DFT results

1. H3PO4-promoted aqueous-phase hydrolysis of the Si-Ge linkage in the SiH2(GeH3)-GeH3 cluster representing SiGe, direct mechanism with no adduct intermediate, 3 additional explicit waters, etchant concentration 1 mol/L: LC-ωPBE-D3(BJ)/SMD//B3LYP-D4 (remark: this method missed its lab check) free energy of the pre-reaction complex with respect to the isolated reactants at 25 °C 24.0 kJ mol⁻¹, relative Gibbs free energy of TS1 (Si-O bond making, Si-Ge bond breaking, 25 °C, separated reactants = 0) 145.2 kJ mol⁻¹, TS2 free energy vs. free reactants (3 H transfers, 25 °C) 140.0 kJ mol⁻¹, ΔGPC relative to isolated reactants (T = 25 °C) -17.3 kJ mol⁻¹
2. oxygen-vacancy–hydrogen complex near the interface of an amorphous Al2O3 film on amorphous InGaZnO4, depth in a-InGaZnO4 = 2.5 Å, relative to interface 2: TASK (remark: one site in one model; the glass itself may hold the carrier; the passivant doesn't stay bonded at the defect; includes a wider rearrangement of the stack; its depth differs with its charge; the same calculation in HSE06 missed its lab check) +3/+1 CTL referenced to the VBM of amorphous InGaZnO4 2.10 eV
3. anatase-phase TiO2, (001) film, in-plane lattice fixed 50% of the way from stress-free to that of LaNiO3, I41/amd structure: DD-PBE0 on r2SCAN+rVV10 geometries (remark: not checked against measurements) computed band-gap energy 3.45 eV
4. BaCu6As2 (P4/mmm), r2SCAN-optimized geometry: HSE06 + Boltzmann transport with a constant mean free path (remark: the same calculation in r2SCAN missed its lab check) Hall carrier concentration nH at 295 K (from the magnitude of the mean RH) 2.13 ×10²² cm⁻³, Hall mobility at 295 K divided by the mean free path in nm 1.35 cm2/V·s
5. Co single atom on pristine 1H-phase TaS2 monolayer, free-standing: rev-vdW-DF2 (remark: the same calculation in r2SCAN+rVV10 missed its lab check) −ΔE_ads at the most stable site, relative to the free atom 4.40 eV, relative energy of the permeation transition state (reference: isolated atom) -2.25 eV, relative energy of the deepest site (zero: Co atom in its bulk) 0.77 eV, transition-state energy of through-layer migration, bulk cobalt as reference 2.92 eV
6. gas-phase reaction WO2F2 → WO2F + F: a collision-limit estimate on PBE0-D3(BJ) (remark: not checked against measurements) upper-bound log10 k(p→∞) at 200 °C, with k in s⁻¹ -45.3, upper-bound log10 k(p→∞) at 300 °C, with k in s⁻¹ -34.3, upper-bound log10 k(p→∞) at 400 °C, with k in s⁻¹ -26.5
7. wurtzite-type AlN with lanthanum substituted on 8.33% of the cation sites, (0001) film biaxially strained by +3%, one Al44La4N48 SQS, P reversal in 48 f.u., lowest path found, path unconstrained: DFT-PBEsol (remark: not checked against measurements) ferroelectric switching barrier 55.5 meV per formula unit
8. isolated slab with 6 metal-atom layers built from bulk P21/c HfO2 in the (010) orientation, H2O uptake: 3 per 26 Å² per face: HSE06 on r2SCAN+rVV10 geometries (remark: not checked against measurements; some molecules are loosely bound and turn easily; sensitive to the arrangement of H; the k-mesh can miss a band edge) E_vac − E_CBM(bulk) averaged over both faces 0.80 eV